DFT results

- gaseous PH2SiCl3: ωB97X-D3(BJ) permanent dipole moment 1.39 D
- Si3N4 on Si(001), N vacancy (charge 0; spin moment 1 μB; 4.3 Å into the amorphous Si3N4 from the interface; nearest its centre are Si at 1.6 Å, Si at 1.7 Å and Si at 2.0 Å) in a stack: PBEsol on HSE06 geometries (remark: atoms' shifts narrowly missed their lab check; one small model of the interface) defect-induced initial-state ΔEB(N 1s) for one atom at a distance of 3.6 Å from the defect center 0.07 eV, defect-induced initial-state ΔEB(Si 2p) for one atom at a distance of 3.6 Å from the defect center -0.08 eV, defect-induced initial-state ΔEB(Si 2p) for one atom at a distance of 3.7 Å from the defect center 0.03 eV
- aqueous cleavage of the Ti-O bond of TiF3-OSi(OH)3 (a cluster model of a silicate of Ti) by water, microsolvated by 3 additional waters, hydrolysis in pure water: PBE0-D3(BJ)/SMD//B3LYP-D4 (remark: this method missed its lab check; no saddle was found, so a constrained structure stands in for it; includes the metal's uptake of water; the metal may hold too few waters; forms with a further bridge, which can be much lower, were left out) relative Gibbs free energy of the Ti–O cleavage TS at 25 °C (separated reactants = 0) -1.4 kJ mol⁻¹
- bare GaP (110) surface, reaction As(CH3)3(g) → As(CH3)2* + CH3* (dissociative adsorption; As(CH3)2 goes to the P atom and CH3 to the Ga atom) at two bonded surface atoms (bare Ga and bare P), lateral cell size 1.25 nm²: r2SCAN+rVV10 (remark: its k-points omit Γ, so the gap may be too wide) ε_HOMO of the starting slab relative to the vacuum level -5.79 eV, E_LUMO of the slab vs. vacuum (before the step) -3.92 eV
- CH2CHCH2* → CH2CHCH* + H* on Al/Rh-terminated RhAl(110) with 5.9 preadsorbed AlCl per nm², lateral cell area: 1.01 nm²: RPBE//rev-vdW-DF2 (remark: not checked against measurements; an adsorbed state may be short-lived) reaction energy with each species adsorbed separately 1.29 eV
- Si0.5Ge0.5(100)-2×1 with one H saturating the dangling bond of each dimer atom, etch step H(g) → H (on the site's neighbour Si), with the surface's Si-Si parted (the first reaction of H• near the Ge-Si back bond of (*Ge)(*Si)(*SiH)GeH), near the site: one Si that starts bonded to Si at 2.34, Si at 2.36, Si at 2.39 and Ge at 2.40 Å, 1.22 nm² cell: HSE06-D3(BJ)//r2SCAN+rVV10 with a ωB97M-V cluster correction (remark: not checked against measurements; one random arrangement of the alloy) reaction energy from separated reactants to product -0.97 eV
- tantalum carbide (TaC) (Fm-3m, #225), free-standing (100) slab, 1.34 nm thick,, at 300 K, for charge transport in the [011] direction in a slab of 6 atomic planes: PBEsol on rescaled r2SCAN geometries (remark: not checked against measurements) ballistic conductance per unit width at E − EF = -0.2 eV 16.0 G₀/nm, ballistic conductance per unit width at E − EF = -0.1 eV 16.6 G₀/nm, ballistic conductance per unit width at E − EF = +0.1 eV 17.3 G₀/nm, ballistic conductance per unit width at E − EF = +0.2 eV 18.5 G₀/nm
- WN (Pm-3m), Pd on N's site, rich limits set by the pure elements or spontaneous vacancies, ignoring other compounds: r²SCAN (remark: not checked against measurements) solution energy of Pd under W-rich conditions, relative to bulk Pd 3.13 eV, solution energy of Pd under N-rich conditions, relative to bulk Pd 4.09 eV
- H transport along the (10-13)/[1-210] symmetric tilt grain boundary in hexagonal close-packed Ru: r²SCAN (remark: this method missed its lab check) total activation energy for diffusion along [1-210] 0.36 eV, total activation energy for diffusion along [30-3-2] 0.91 eV, minimum activation energy over directions, referenced to bulk diffusion -0.16 eV, activation energy in the easiest direction minus the bulk value, plus the segregation energy -0.40 eV
- bare (001) surface of the monoclinic polymorph of ZrO2, ordered monolayer of the phosphonic acid C4H11O3P (R-PO(OH)2 → RPO3H* + H*, R = butyl, H* on a surface anion), surface density 3.73 molecules per nm², 1 in each cell: optB88-vdW on rev-vdW-DF2 geometries (remark: this kind of calculation missed its lab check; such changes were mostly too negative; the surface may rebuild to a lower form) ΔWF upon coating (vacuum-level offset, band bending not included) -1.27 eV
- non-crystalline Ga2O3, O atom (bonded to 3 Ga at 1.82 to 1.96 Å), quenched, defect-free, sample ID 6: LAK on r2SCAN geometries (remark: such values missed their lab check; a learned potential made the glass) oxygen-17 quadrupolar coupling C_Q 4.31 MHz
- SiO2(101) (α-cristobalite, 4.9 single silanols/nm²), band of the scissor of CH2 bonded to C and N (mixed with the scissor of CH2 bonded to two C; 3 modes per cell) at the reacting site after the step O-H* + SiMe3(NC4H8) → O-SiMe2(NC4H8)* + CH4, A_cell = 1.6 nm²: r2SCAN+rVV10 (remark: such values missed their lab check in r2SCAN+rVV10; the product may have lower forms) intensity-weighted ⟨ν̃_harm⟩ 1491 1/cm, ν̃_harm with H replaced by ²H 1082 1/cm
- clean Pd(111) surface, Si atom (in Cl3Si; bonded to 3 Cl, and to 3 Pd of the surface) of reacted Si2Cl6 (split into Cl3Si (on Pd), 2 × Cl (on Pd) and ClSi (on Pd)), adsorbate coverage of 0.95 per nm²: PBEsol ΔSCF on r2SCAN+rVV10 geometries (remark: not checked against measurements; other products may be lower) Si 2p3/2 binding energy shift with respect to Si bound to 3 Cl and another Si in gaseous Si2Cl6 (adsorbate-free surface's work function added) -2.58 eV
- In-Ga-Zn oxide (amorphous, 1:3:2 metal atomic ratio), O atom (bonded to 2 Ga and 1 Zn; 3.29 Å from the defect) at interstitial H (charge -1; as H on metal; nearest metals Zn at 1.7 Å, Zn at 1.7 Å, Ga at 2.6 Å, Ga at 3.0 Å and Zn at 3.6 Å): r²SCAN (remark: not checked against measurements; a learned potential made the glass; usually not the lowest form at this charge; without the cell's charged background, about 0.2 eV higher per unit of positive charge; with the core hole its sign may differ) initial-state chemical shift of the O 1s binding energy from its mean in the defect-free film 0.01 eV, defect-induced initial-state shift in the O 1s binding energy of the same atom -0.12 eV
- HZO (HfZrO4) (Pc, #7), N_{O}, O site, 2 Hf + 1 Zr neighbours at a mean 2.11 Å, net moment 1 μB at charge +2 and 0 μB at charge +1, metastable form at charge +1: DD-r2SCAN mass-weighted displacement ΔQ between charge states +2 and +1 2.69 amu^½ Å, maximum atomic displacement between charge states +2 and +1 0.23 angstrom
- gas-phase reaction of the precursor Ir(C2H4)(acac) with the co-reactant CH3OH, giving IrH(C2H4)(CH3O)(acac) by oxidative addition, acac: acetylacetonate: transition-state theory with Eckart tunneling on ωB97M-V//ωB97X-D3(BJ) (remark: this method missed its lab check on rates; overstated, as the saddle lies below the reactants; may be far slower at low pressure) log10 k_HPL at 100 °C (k in cm³/molecule/s) -9.5, log10 k_HPL at 200 °C (k in cm³/molecule/s) -10.3, log10 k_HPL at 300 °C (k in cm³/molecule/s) -11.0, log10 k_HPL at 400 °C (k in cm³/molecule/s) -11.5
- aluminum phosphide (AlP) (F-43m, #216), (111)[1-10] shear loading, all other σij = 0: r²SCAN initial shear modulus 42 GPa
- the aqueous cleavage of the Ta-O bond of TaO(OH)2-OTaO(OH)2 (a cluster model of Ta2O5) by water, 2 further explicit waters, in pure water, hydrolysis: PBE0-D3(BJ)/SMD//B3LYP-D4 (remark: this method missed its lab check; rough, as its top isn't a saddle; the metal has fewer neighbors than in many solids, so may react far more easily than its film; the metal may hold too few waters; ωB97M-V's barriers on metals are below measured ones; forms with a further bridge, which can be much lower, were left out) overall free-energy barrier ΔG‡ (25 °C, largest climb from the reactants or any earlier minimum) 47.4 kJ mol⁻¹, base-10 logarithm of the per-bond Eyring rate (s⁻¹) in neat water at 25 °C 4.5
- hydroxylated α-Al2O3(0001) with 15.3 bridging OH/nm², reaction Cr(CO)6 → Cr(CO)5* + CO (neutral ligand's displacement), lateral cell area of 1.37 nm²: transition-state theory on RPBE//r2SCAN+rVV10 (remark: not checked against measurements; the saddle may be that of another motion) log10(rate/s⁻¹) per free site from the gas at 1 Torr, 100 °C -25.5, log10(rate/s⁻¹) per free site from the gas at 1 Torr, 200 °C -19.6, log10(rate/s⁻¹) per free site from the gas at 1 Torr, 300 °C -15.8, log10(rate/s⁻¹) per free site from the gas at 1 Torr, 400 °C -13.0
- nickel monosilicide (NiSi) (Pnma, #62), I_{i} migration, ground state I on a Si site with the Si kicked out, highest saddle point for migration along [010], I coordinated by 5 Ni and 4 Si, host Ni and Si displaced from lattice sites: r²SCAN shortest I-Ni interatomic distance 2.34 angstrom, shortest I-Si interatomic distance 2.62 angstrom, distance from I to the nearest ideal Si lattice site (vacant) 0.72 angstrom, distance from I to the nearest Ni vacancy 1.6 angstrom
- amorphous In-Zn oxide (In:Zn = 2:1), In atom (bonded to 6 O at 2.11 to 2.27 Å), defect-free, quenched sample 4: LAK on r2SCAN geometries (remark: such values missed their lab check, which had only other elements; a learned potential made the glass) quadrupole coupling constant C_Q of ¹¹⁵In 168 MHz
- aqueous cleavage of the Si-O bond of Si(C2H5)(CH3)2-OSiH3 (a cluster model of a silylated oxide or low-k film) by acid hydrolysis with H3O⁺, explicit solvation by 3 extra waters, 1 molar etchant, direct channel, not via an adduct: LC-ωPBE-D3(BJ)/SMD//B3LYP-D4 (remark: this method missed its lab check; probably too high, as the hydronium must stay beside the bond) Gibbs free energy of the reactant complex relative to the separated reactants at 25 °C 35.1 kJ mol⁻¹, transition-state free energy relative to infinitely separated reactants at 25 °C (new Si–O bond forms as old Si–O bond breaks, with 2 H transfers) 101.5 kJ mol⁻¹, Gibbs energy ΔG of the post-reactive complex relative to the reactants at infinite separation (25 °C) 53.1 kJ mol⁻¹
- SiCl3 adsorbed on Ni-terminated δ-Ni2Si(100) (axes b < a < c) precovered with 15.3 Si per nm², 1.05 nm² cell: RPBE//rev-vdW-DF2 (remark: the same calculation in rev-vdW-DF2 missed its lab check on clean surfaces) formation energy relative to HCl(g), SiH4(g) and H2(g) -2.07 eV, change in adsorption energy relative to the clean surface (positive = weaker binding) 0.73 eV
- cleavage of the Si–O bond of Si(OH)F2-OH by H3PO4 in the presence of H3O⁺ in water, 3 additional explicit water molecules, 1 M preassociated etchant, associative pathway: PBE0-D3(BJ)/SMD//B3LYP-D4 (remark: this method missed its lab check) Gibbs energy ΔG of the post-reactive complex relative to the reactants at infinite separation (25 °C) 24.2 kJ mol⁻¹
- MoBr2(ads) on Mo3Si(110) with Si termination and a precoverage of 17.7 Si/nm², lateral cell area: 1.35 nm²: RPBE//rev-vdW-DF2 (remark: the same calculation in rev-vdW-DF2 missed its lab check on clean surfaces; the surface itself rearranges; the search may have missed a lower arrangement of the layer) energy of formation from Mo(s), HBr(g) and H2(g) -1.58 eV, change in adsorption energy relative to the clean surface (positive = weaker binding) 0.08 eV
- F-covered AlN(0001), θ = 0.75 per top Al atom, recoil ejection of AlF from the surface, whole AlF group kicked along the outward surface normal, 3 Al–N bonds to the surface, group's Al atom 1.67 Å below the topmost atom, 1.00 nm² cell, 0 K: PBEsol on r2SCAN geometries (remark: not checked against measurements) E_removal (neutral AlF to infinite separation, unrelaxed) 9.31 eV
- O vacancy in the near-interface region of SiO2 on polar-face Al0.25Ga0.75N, 2.7 Å deep in a-SiO2 on N-face Al0.25Ga0.75N (000-1), interface 2, 2 Si neighbours, Fermi level at the Al0.25Ga0.75N valence-band maximum, chemical potential from the O2 molecule: HSE (remark: one site in one model; not converged with the cell's size; not checked against measurements) ΔHf (q = +1) 3.13 eV
- nitrogen vacancy near the Si3N4/GaN(1-100) interface, GaN side of interface 2, depth 6.3 Å, 4 Ga first neighbours: HSE (remark: one site in one model; this method missed its lab check) defect transition level above the valence band of GaN for charge 0 → -1, without lattice relaxation after the transition 3.82 eV, relaxation energy after the vertical transition from charge 0 to -1 0.71 eV, defect transition level above the valence band of GaN for charge -1 → 0, without lattice relaxation after the transition 2.35 eV, relaxation energy after the vertical transition from charge -1 to 0 0.76 eV, mass-weighted displacement ΔQ between charge states 0 and -1 2.9 amu^½ Å
- initially bare W(110), after adsorbing 7.1 N per nm², reaction 1/2 N2(g) → N(surface), 0.85 nm² cell: RPBE//r2SCAN+rVV10 (remark: r2SCAN+rVV10 missed its lab check) mean ΔE_rxn from zero up to this coverage -1.39 eV, mean energy of reaction for raising the coverage from 4.7 per nm² to this value -1.07 eV
- amorphous In-Zn mixed oxide with a molar In-to-Zn ratio of 1:2, O atom (bonded to 3 In and 1 Zn; 3.39 Å from the defect) at interstitial H (charge -1; as a hydroxyl; nearest metals Zn at 2.4 Å, Zn at 2.4 Å, In at 2.6 Å, In at 2.7 Å and Zn at 2.7 Å): HSE06 on r2SCAN geometries (remark: such values missed their lab check; a learned potential made the glass; it may ionize in a larger cell; metals trap two of the electrons, and in HSE06 such forms are almost never as stable as charge +1; includes a lasting rearrangement of the glass; the sign means little, as η is near 1) oxygen-17 quadrupolar coupling C_Q 2.32 MHz
- indium aluminum phosphide InAl3P4 (P-43m, #215), Na_{Al}, alloy with ordered site occupancies: DD-RSH-CAM emission FWHM at 300 K for electron capture in charge state -1 0.32 eV
- In-Ga-Zn oxide (amorphous, 3:2:1 metal atomic ratio), H atom (neighbours Ga at 1.69 Å (which has 4 O), In at 2.10 Å (5 O), In at 2.13 Å (4 O); nearest O at 2.34 and 2.45 Å) at interstitial H (charge -1; as H on metal; nearest metals Ga at 1.7 Å, In at 2.1 Å, In at 2.1 Å, In at 2.9 Å and Ga at 3.2 Å): HSE06 on r2SCAN geometries (remark: such values missed their lab check, which had only other elements; a learned potential made the glass; usually not the lowest form at this charge) quadrupolar coupling C_Q(²H) 0.039 MHz, ηQ 0.66